HSE06 run on monoclinic HfO2, P replacing O (PO), 4-coordinate O site, mean O–Hf bond length 2.20 Å, spin-only moments 0 μB (charge +5) and 1 μB (charge +4), charge +5 in a higher-lying local minimum (remark: it has rearranged away from the named sites; one charge is never the lowest (negative U); an unsure charge correction; one vibration describes it poorly; such values missed their lab check) finished: Huang Rhys factor (charge +5, from the geometry of charge +4) = 33, effective phonon energy (charge +5, along the +5/+4 configuration coordinate) = 62 meV, Huang Rhys factor (charge +4, from the geometry of charge +5) = 74, effective phonon energy (charge +4, along the +5/+4 configuration coordinate) = 30 meV, emission width at 0 K (electron capture at charge +5) = 0.39 eV
r²SCAN run on bixbyite In2O3 in Ia-3, interstitial Ge, in the lowest form on its migration path (remark: depends on the cell's size; a rival form or path lies close; not checked against measurements) finished: lowest principal value of the elastic dipole (positive if it expands the crystal) (charge +4, Fermi level at the valence band top) = 26.8 eV, middle principal value of the elastic dipole (positive if it expands the crystal) (charge +4, Fermi level at the valence band top) = 30.1 eV, highest principal value of the elastic dipole (positive if it expands the crystal) (charge +4, Fermi level at the valence band top) = 34.7 eV
LC-ωPBE-D3(BJ)/SMD//B3LYP-D4 run on oxidative attack of aqueous HO2⁻ on the Si–H bond of SiH2F-H, with 3 extra water molecules treated explicitly, 1 mol L⁻¹ etchant, oxidation via a multistep mechanism (remark: this method missed its lab check; the change with temperature is unreliable) finished: log10 of the Eyring rate per bond in s⁻¹ (80 °C, 1 mol/L of etchant) = -0.9
B2GP-PLYP-D3(BJ)//ωB97X-D3(BJ) run on the gas-phase ion-pair formation e⁻ + Sb(SiH3)3 → Sb(SiH3)2⁻ + SiH3⁺ + e⁻ (remark: not checked against measurements) finished: thermochemical threshold energy at 0 K = 8.58 eV
RPBE//rev-vdW-DF2 run on the reaction SiCl3OC(CH3)(CHC(CH3)(O))* → acac* + SiCl3* on Ru/Si-terminated CsCl-type RuSi(110), acac: acetylacetonate (remark: not checked against measurements; a lower, chelated state may have been missed) finished: reaction energy (each species adsorbed separately) = -0.70 eV
B2GP-PLYP-D3(BJ)//ωB97X-D3(BJ) run on gas-phase dissociative ionization e⁻ + Si(OMe)2(OiPr) → Si(OMe)(OiPr) + OCH3⁺ (rearranged) + 2 e⁻ (remark: not checked against measurements) finished: thermochemical threshold energy at 0 K = 10.03 eV
RPBE ΔSCF on r²SCAN+rVV10 geometries run on clean (110) surface of RuAl, surface Ru atom (bonded to 6 Al and 4 Ru, and to O of the adsorbate; 0.1 Å above the adsorbate-free surface's top heavy atom; one of 2 alike) beside reacted N2O (split into N2 (on Ru) and O (on Al and Ru)), coverage 1.00 × 10¹⁴ cm⁻² (remark: its lab check passed, but had no case like this; its calibration, in a metal, may not carry over; other products may be lower) finished: core-level Ru 3d5/2 binding energy (from the Fermi level, calibrated to one measured line) = 279.07 eV
r²SCAN-D4//ωB97X-D3(BJ) run on gas-phase ion-pair formation e⁻ + tBuCHO → (CH3)3CCO⁺ + H⁻ + e⁻, parent molecule: 2,2-dimethylpropanal (remark: not checked against measurements) finished: thermochemical threshold energy at 0 K = 9.45 eV
scalar-relativistic CCSD(T) run on isolated neutral Kr–In diatomic system, most stable electronic state found, E = 0 for the dissociated atoms (remark: not checked against measurements) finished: interaction energy (1.5 Å apart) = 31.22 eV, interaction energy (1.6 Å apart) = 21.98 eV, interaction energy (1.8 Å apart) = 11.04 eV, interaction energy (2 Å apart) = 5.657 eV, interaction energy (2.2 Å apart) = 2.946 eV, interaction energy (2.4 Å apart) = 1.542 eV
RPBE//PBE0-D3(BJ) run on the gas-phase reaction Al(N(CH3)2)2(EtCp) → Al(cyclo[C(CH2)CHCHCHCH])(N(CH3)2)2 + CH3 (remark: not checked against measurements) finished: reaction enthalpy at 298 K = 248.5 kJ/mol
r²SCAN run on diamond cubic Si in Fd-3m, Al-F pair (Al_Si–F_i), charge state 0 (remark: such values missed their lab check; one k-point can split like atoms by about 0.3 eV; the frozen core may make Si's shifts 10 to 20% too large) finished: initial-state Si 2p binding-energy shift from the perfect crystal (one atom 2.6 Å from the defect's centre) = 1.08 eV, initial-state Si 2p binding-energy shift from the perfect crystal (mean over 3 atoms 2.7 Å from the defect's centre) = -0.61 eV, initial-state Si 2p binding-energy shift from the perfect crystal (mean over 3 atoms 3.7 Å from the defect's centre) = 0.04 eV, initial-state Si 2p binding-energy shift from the perfect crystal (mean over 4 atoms 3.9 Å from the defect's centre) = -0.01 eV, initial-state Si 2p binding-energy shift from the perfect crystal (mean over 3 atoms 4.2 Å from the defect's centre) = -0.09 eV, initial-state Si 2p binding-energy shift from the perfect crystal (mean over 3 atoms 4.3 Å from the defect's centre) = 0.10 eV
rev-vdW-DF2//r²SCAN+rVV10 run on otherwise clean GaN(10-10) surface, reaction SiH3* + H* → SiH2* + H2(g) (elimination from an adsorbed fragment; the group's H leaves with the other site's H) at two bonded surface atoms (Ga-H and N-SiH3), 1.32 nm² surface cell (remark: not checked against measurements) finished: activation barrier = 1.95 eV, reverse barrier (from the adsorbed products) = 0.05 eV, overall barrier (largest rise from any state to a later one, desorption included) = 2.09 eV
rev-vdW-DF2 on r²SCAN+rVV10 geometries run on amorphous InGaZnO4, reaction Ga-O + H2 → Ga-H + H-O of one molecule with one Ga-O bond, lowest found in a search over such bonds (remark: barely checked against measurements; a learned potential made the glass; probably about 0.2 eV too low, to judge by coupled cluster on molecules; the search is unsure in glasses with a metal; reducing the cations instead may be far more favourable; the attacked bond doesn't fully break) finished: transition-state energy (relative to the free gas and the empty glass) = 1.11 eV
r²SCAN+rVV10 run on polar orthorhombic (Pca21) HfO2 with Si on 6.25% of the cation sites and Ce on 6.25% of the cation sites, zero external stress, one Hf28Si2Ce2O64 SQS supercell, one domain, index 1 for the long axis and 3 for the polar axis, pointing along P relative to fluorite (remark: not checked against measurements) finished: piezoelectric constant e33 = -2.07 C/m², piezoelectric constant e31 = -1.98 C/m², piezoelectric constant e32 = -1.96 C/m², piezoelectric constant e15 = -0.27 C/m², piezoelectric constant e24 = 0.72 C/m²
r²SCAN with a full core hole run on amorphous mixed oxide of indium, gallium and zinc in the atomic proportions 5:1:6, O atom (neighbours Zn at 1.94 Å (which has 3 O), In at 2.09 Å (6 O), In at 2.16 Å (6 O); 3.1 Å from the defect) at an O vacancy (charge 0; the missing O was bonded to 1 In, 1 Ga and 1 Zn; nearest metals Zn at 1.5 Å, Ga at 1.7 Å, In at 2.7 Å, Zn at 3.2 Å and Zn at 3.4 Å), spectral broadening 1 eV, measured ZnO peak used as the energy calibration standard (remark: such values missed their lab check; a learned potential made the glass; it may ionize in a larger cell) finished: peak energy of the O K-edge absorption (5th of 5 peaks) = 544.4 eV
r²SCAN run on amorphous mixed oxide of indium, gallium and zinc in the atomic proportions 4:1:1, O atom (bonded to 2 In and 2 Ga; 2.77 Å from the defect) at an O vacancy holding one H (charge -1; as H on metal; the missing O was bonded to 3 In and 1 Zn; nearest metals Ga at 1.7 Å, In at 1.7 Å, In at 2.5 Å, In at 2.9 Å and Zn at 3.2 Å) (remark: such values missed their lab check; a learned potential made the glass; metals trap two of the electrons, and in HSE06 such forms are almost never as stable as charge +1) finished: quadrupole coupling C_Q of ¹⁷O = 2.78 MHz, field-gradient asymmetry η = 0.55